{"compound": "GaN(0001) contacted by LaIr5", "method": "r²SCAN", "specific interfacial energy [J m⁻²]": 0.21}
{"compound": "amorphous B0.8Ti0.2O1.6 on 4H-SiC", "method": "dielectric-dependent PBE0", "remark": "a learned potential made the glass", "calculated insulator bandgap Eg [eV]": 7.389}
{"compound": "GaN(0001) contacted by Zr6FeAl2", "method": "r²SCAN with HSE06 band edges", "remark": "this method failed its lab check", "n-type SBH [eV]": 0.99, "p-type SBH [eV]": 2.16}
{"compound": "P-31m Ta2N(10-10) on Pm-3m K3OI(110)", "method": "r²SCAN+rVV10 with HSE06 band edges", "remark": "this method failed a lab check: a barrier's change between two metals on one substrate", "n-type SBH [eV]": 0.00, "p-type SBH [eV]": 2.36}
{"compound": "CdS(11-20) [P63mc]/CdTe(110) [F-43m] interface", "method": "r²SCAN+rVV10", "ideal work of separation [J m⁻²]": 0.22, "minimum distance across the interface d_min [angstrom]": 2.61, "interfacial dipole energy [eV]": 0.12}
{"compound": "amorphous Lu0.6Si0.4O1.7/4H-SiC interface", "method": "dielectric-dependent PBE0", "remark": "a learned potential made the glass", "calculated insulator bandgap Eg [eV]": 6.796}
{"compound": "BiCuS2(001) [Pnma]/InSbS3(001) [Pnma] interface", "method": "r²SCAN+rVV10", "ideal work of separation [J m⁻²]": 0.24, "minimum distance across the interface d_min [angstrom]": 2.45, "interfacial dipole energy [eV]": 0.15}
{"compound": "a-SiO2/largely crystalline HfO2 with a mixed GaO_x–LiO_x layer (50% Ga, 50% Li)", "method": "r²SCAN with HSE06's opening", "remark": "a learned potential made the glass", "calculated slab band gap [eV]": 4.856}
{"compound": "AlGaN2(000-1) contacted by TiGe2", "method": "r²SCAN", "specific interfacial energy [J m⁻²]": 1.34}
{"compound": "amorphous Ta0.8La0.2O2.3/GaN interface", "method": "r²SCAN", "remark": "a learned potential made the glass", "density of the dielectric [g/cm³]": 6.934, "electronic contribution to the insulator's dielectric constant": 3.995}
{"compound": "LaScO3(100) [Pnma]/IrO2(100) [P42/mnm] interface", "method": "r²SCAN+rVV10", "remark": "this method missed its lab check", "out-of-plane high-frequency dielectric constant of the film": 4.66}
{"compound": "GaP(100) [F-43m]/Bi2Ti4O11(100) [C2/c] junction", "method": "r²SCAN+rVV10 with HSE06 band edges", "valence band step from Bi2Ti4O11 to GaP [eV]": 2.81, "conduction band step from Bi2Ti4O11 to GaP [eV]": 1.47}
{"compound": "crystalline HfW gate on amorphous HfO2, interfacial oxygen 2 nm⁻²", "method": "r²SCAN with HSE06 band edges", "remark": "a learned potential made the glass; doubtful", "p-type SBH [eV]": 4.242}
{"compound": "MoSi2(110)/Si(001) contact with Te dopant atoms on interfacial Si sites", "system": "1.12×10¹⁴ atoms/cm²", "method": "HSE06", "remark": "an idealized interface; the same calculation in r2SCAN failed its lab check", "ΦBn [eV]": 0.35, "barrier height for hole injection from the contact [eV]": 0.80}
{"compound": "Na3AgO2(001) [Ibam]/Bi2SiO5(100) [Cmc21] junction", "method": "r²SCAN+rVV10 with HSE06 band edges", "valence band step from Bi2SiO5 to Na3AgO2 [eV]": 1.91}
{"compound": "Y2Ti2O7(100) [Fd-3m]/HfO2(100) [Pca21] junction", "method": "r²SCAN+rVV10 with HSE06 band edges", "valence band step from HfO2 to Y2Ti2O7 [eV]": -0.91, "conduction band step from HfO2 to Y2Ti2O7 [eV]": -2.45}
{"compound": "MoB(001) [I41/amd]/RuSb2(101) [Pnnm] interface", "method": "r²SCAN+rVV10", "remark": "this method failed a lab check: work of separation", "ideal work of separation [J m⁻²]": 2.65}
{"compound": "film of MoSi2(101) [I4/mmm] on CaCN2(01-12) [R-3m]", "method": "r²SCAN+rVV10 with HSE06 band edges", "remark": "this method failed a lab check: a barrier's change between two metals on one substrate", "n-type SBH [eV]": 2.13, "p-type SBH [eV]": 2.73}
{"compound": "Bi2Ir2O7(110) [Fd-3m]/ZnTe(110) [F-43m] interface", "method": "r²SCAN+rVV10", "remark": "this method failed a lab check: work of separation", "ideal work of separation [J m⁻²]": 0.67}
{"compound": "interface of In0.0625Al0.0625Ga0.875N with In0.1875Al0.4375Ga0.375N on Mg0.0625Zn0.9375O(0001)", "method": "HSE06 with spin–orbit coupling", "remark": "this method failed a lab check: barrier for holes", "valence band step from In0.1875Al0.4375Ga0.375N to In0.0625Al0.0625Ga0.875N [eV]": 0.097}
{"compound": "crystalline Hf3W gate on amorphous ZrO2, interfacial oxygen 2 nm⁻²", "method": "r²SCAN", "remark": "a learned potential made the glass; this method failed its lab check", "WF_eff [eV]": 3.506}
{"compound": "As_P at the Au(001)/InP(001) interface", "system": "0.72×10¹⁴ atoms/cm²", "method": "r²SCAN", "remark": "an idealized interface; this method failed its lab check on Si and Ge", "segregation energy from bulk InP [eV]": -0.06, "change in n-type Schottky barrier height (doped − undoped) [eV]": -0.01}
{"compound": "W3V on amorphous Al2O3", "method": "r²SCAN with HSE06 band edges", "remark": "a learned potential made the glass; doubtful", "p-type SBH [eV]": 4.55}
{"compound": "LaTaO4(100) [P21/c]/ZrOS(110) [P213] junction", "method": "r²SCAN+rVV10 with HSE06 band edges", "valence band step from ZrOS to LaTaO4 [eV]": -2.06, "conduction band step from ZrOS to LaTaO4 [eV]": -0.54}
{"compound": "ScAl3(111) [Pm-3m]/GaPO4(0001) [P3121] interface", "method": "r²SCAN+rVV10", "minimum distance across the interface d_min [angstrom]": 1.85}
{"compound": "AlP(110) contacted by Ca", "method": "r²SCAN with HSE06 band edges", "remark": "this method failed a lab check: a barrier's change between two contacts on one III–V crystal; this method failed a lab check: a barrier's change between two nitrides or other such compounds on Si or Ge", "n-type SBH [eV]": 0.47, "p-type SBH [eV]": 1.79}
{"compound": "CaF2(111) [Fm-3m]/NdSF(001) [P4/nmm] interface", "method": "r²SCAN+rVV10", "ideal work of separation [J m⁻²]": 0.63, "minimum distance across the interface d_min [angstrom]": 2.21, "interfacial dipole energy [eV]": -1.39}
{"compound": "AlGaN2(10-10) contacted by IrO2", "method": "r²SCAN", "specific interfacial energy [J m⁻²]": 0.01}
{"compound": "HfSiO4(101) [I41/amd]/1L-MoS2 interface", "method": "r²SCAN+rVV10", "remark": "an idealized interface; this method failed its lab check", "frozen-ion A/C of the interface [m²/F]": 7.5, "added EOT (electronic response only) [angstrom]": 2.6}
{"compound": "Pd3Co gate on amorphous ZrO2", "method": "r²SCAN", "remark": "a learned potential made the glass", "metal work function after separation from the dielectric [eV]": 4.799, "unrelaxed W_sep [J m⁻²]": 1.303}
{"compound": "NbC(100) [Fm-3m]/Ti2C(100) [Fd-3m] interface", "method": "r²SCAN+rVV10", "ideal work of separation [J m⁻²]": 4.40, "minimum distance across the interface d_min [angstrom]": 2.10, "contact potential across the interface [eV]": -0.10}
{"compound": "TiGe2(111) [Fddd]/BaO2H2(10-1) [P21/c] interface", "method": "r²SCAN+rVV10", "remark": "this method failed a lab check: work of separation", "ideal work of separation [J m⁻²]": 0.53}